Computed values

| compound | symmetry | theory | result |
|---|---|---|---|
| Mn2VBr6 | C2/m | r2SCAN+U+rVV10 shifted to the HSE06 gap | direct-transition absorption onset at α = 1 × 10⁴ cm⁻¹ 3.89 eV; theoretical E_onset − E_g 0.34 eV; direct-transition absorption onset at α = 10 × 10⁴ cm⁻¹ 5.57 eV; direct-transition absorption coefficient α(589 nm) 0.00 per μm; maximum theoretical PV efficiency for a 0.5-micrometer-thick absorber (direct absorption only) 0.2 % |
| AuCo2Sn4 | #166 | DFT-r2SCAN | CIELAB lightness 78; CIELAB a* (+ red, − green) 0.00; CIE b* -1; C*_ab 1 |
| magnesium zirconate | #62 | DFT-r2SCAN | energy above the ground-state hull 131 meV atom⁻¹; cohesion energy 6.49 eV/atom; ρ_calc 4.74 g/cm³ |
| Ag2Al3Ga2 | #2 | DFT-r2SCAN | electric field gradient V_zz at Ag -0.70 ×10²¹ V/m²; η_Q(Ag) 0.77; electric field gradient V_zz at Ga 1.61 ×10²¹ V/m²; η_Q(Ga) 0.76; absolute value of eQV_zz/h at the gallium nucleus 6.67 MHz; highest pure quadrupole resonance frequency of gallium 3.64 MHz |
| Sb2SeTe3Y6 | #12 | r2SCAN+rVV10 | Y 4d partial density of states at the Fermi level per eV per Y atom 0.63; Sb 5s partial density of states at the Fermi level per eV per Sb atom 0.005; Sb 5p partial density of states at the Fermi level per eV per Sb atom 0.063; Te 5s partial density of states at the Fermi level per eV per Te atom 0.004; Te 5p partial density of states at the Fermi level per eV per Te atom 0.069; Se 4p partial density of states at the Fermi level per eV per Se atom 0.039 |
| AgF2O2 | #12 | r2SCAN+rVV10 | closest O–O contact distance 1.21 Å; minimum silver–fluorine bond distance d_min 2.11 Å |
| Cr2Pt9Ru | #123 | DFT-r2SCAN | bulk modulus 234 GPa |
| LaPTeY | #160 | r2SCAN+rVV10 | electric field gradient V_zz at P 0.12 ×10²¹ V/m²; η_Q(P) 0.00; electric field gradient V_zz at Te 3.55 ×10²¹ V/m²; η_Q(Te) 0.00 |
| RaAl2Sb2O7 | R32 | DFT-r2SCAN | minimum aluminum–oxygen bond distance d_min 1.71 Å; minimum antimony–oxygen bond distance d_min 1.95 Å; minimum radium–oxygen bond distance d_min 2.88 Å |
| Ca2NPdRh | #123 | DFT-r2SCAN | plasma energy 4.34 eV; rms band velocity at the Fermi level 5.68 ×10⁵ m/s; ρλ 15.6 ×10⁻¹⁶ Ω m²; minimum plasma energy ħω_p 2.74 eV; maximum Drude plasma frequency 6.44 eV; figure of merit ρλ along the optimal transport axis 7.60 ×10⁻¹⁶ Ω m² |
| IrNi3Y4 | #25 | DFT-r2SCAN | imaginary part of the dielectric constant due to interband transitions at 0.5 eV 28; imaginary part of the dielectric constant due to interband transitions at 0.75 eV 22; imaginary part of the dielectric constant due to interband transitions at 1 eV 31; imaginary part of the dielectric constant due to interband transitions at 1.25 eV 33; imaginary part of the dielectric constant due to interband transitions at 1.5 eV 30; imaginary part of the dielectric constant due to interband transitions at 2 eV 22 |
| CsF6FePd | #149 | r2SCAN+U shifted to the HSE06 gap | n(E ⊥ c) at 589 nm 1.55; refractive index for 589 nm light polarised parallel to the c-axis 1.49 |
| tetragonal yttrium oxychloride | - | DFT-r2SCAN | splitting of the top two valence bands 0.00 eV |
| HfScSi2 | #38 | DFT-r2SCAN | closest Si–Si contact distance 2.45 Å; minimum scandium–silicon bond distance d_min 2.71 Å; minimum hafnium–silicon bond distance d_min 2.72 Å |
| Bi3Cl4EuO4 | #25 | r2SCAN+rVV10 | electron occupation of the 5d subshell per europium atom 1.2; occupied Eu 5d band centre relative to the VBM -2.70 eV; electron occupation of the 4f subshell per europium atom 6.2; occupied Eu 4f band centre relative to the VBM -1.19 eV; electron occupation of the 6s subshell per bismuth atom 1.8; occupied Bi 6s band centre relative to the VBM -8.06 eV |
| BaGa2Mg | #62 | DFT-r2SCAN | mean Bader charge on barium atoms 1.20 e; mean Bader charge on magnesium atoms 1.31 e; mean Bader charge on gallium atoms -1.26 e |
| AsCs2Te3 | #14 | r2SCAN+rVV10 | closest As–As contact distance 2.43 Å; minimum arsenic–tellurium bond distance d_min 2.57 Å; closest Te–Te contact distance 2.77 Å; minimum cesium–tellurium bond distance d_min 3.79 Å |
| O6PtRu2 | #164 | DFT-r2SCAN | ab-plane hole mass 3.8 m_0; hole mass parallel to the c-axis 1.3 m_0 |
| AgLaZn2 | #63 | DFT-r2SCAN | electric field gradient V_zz at Zn -2.87 ×10²¹ V/m²; η_Q(Zn) 0.45; absolute value of eQV_zz/h at the zinc nucleus 8.47 MHz; highest pure quadrupole resonance frequency of zinc 2.45 MHz |
| Cr2Ni9Sb | #123 | DFT-r2SCAN | density of states at the Fermi energy including spin-orbit interaction 0.86 per eV per atom |
| P2PtS3Y6 | #12 | DFT-r2SCAN | abs. cross section per particle volume (small sphere in water, 400–700 nm) 19 μm²/μm³; abs. cross section per particle volume (small sphere in water, 700–1350 nm) 14 μm²/μm³ |
| RhPt3 | Pmmm | DFT-r2SCAN | local magnetic moment on Rh 1.02 μB |
| Al4Pd2Sc3 | #12 | DFT-r2SCAN | spectral width of the hyperbolic regime 0.00 eV; absorptive part ε_2 of the interband dielectric function averaged from 800 to 2500 nm 40 |
| Au2CuY3 | #164 | DFT-r2SCAN | mean atomic volume 22.4 Å³ per atom |